Simulation summary

With PET-MAD-S 1.6 (machine-learned potential), we obtain for Ge$_5$C$_7$ in #8 a formation energy of 0.90 eV per atom.
With DFT (PBEsol), we obtain for NiAs-type CrAs in P63/mmc a formation energy of -0.15 eV per atom.
Calculations on Fe$_4$Co$_3$Ni in #65 with r2SCAN meta-GGA (remark: doubtful: it includes the strain energy of another functional's geometry) yield a formation energy of -0.14 eV per atom.
Calculations on ScMnB$_4$ in #55 with DFT (PBE) yield a formation energy of -0.70 eV per atom.
With DFT-LDA, we obtain for SrNi$_2$BiP in #107 (remark: doubtful: it includes the strain energy of another functional's geometry) a formation energy of -0.57 eV per atom.
With PW91, we obtain for LaAu in #63 (remark: doubtful: it includes the strain energy of another functional's geometry) a formation energy of -0.83 eV per atom.
Calculations on PbGe2Te3 in Immm with r2SCAN meta-GGA yield a formation energy of -0.13 eV per atom.
With PBE+D3(BJ), we obtain for Cs6O2BrI in P4/mmm a formation energy of -1.36 eV per atom.
With DFT (PBE), we obtain for Cd$_4$S$_2$TeSe in #99 (remark: doubtful: it includes the strain energy of another functional's geometry) a formation energy of -0.41 eV per atom.
With PBE+U, we obtain for GeVCO5 in P31 a formation energy of -1.71 eV per atom.
With DFT (PBEsol), we obtain for Mg$_4$SSe$_2$Te in #156 a formation energy of -1.14 eV per atom.
Calculations on Ga7Sb6As in R3m with PET-OMAD-S (machine-learned potential) yield a formation energy of -0.14 eV per atom.
With PET-OMat-S (machine-learned potential), we obtain for ZrNb$_3$Si$_4$ in #6 a formation energy of -0.66 eV per atom.
With DFT (PBEsol), we obtain for Bi$_2$ScAlO$_6$ in #123 (remark: doubtful: it includes the strain energy of another functional's geometry) a formation energy of -2.04 eV per atom.
With DFT (PBE), we obtain for WSn$_2$ in #181 a formation energy of 0.52 eV per atom.
Calculations on In$_4$Ga$_3$AlN$_8$ in #81 with DFT-LDA (remark: doubtful: it includes the strain energy of another functional's geometry) yield a formation energy of -0.58 eV per atom.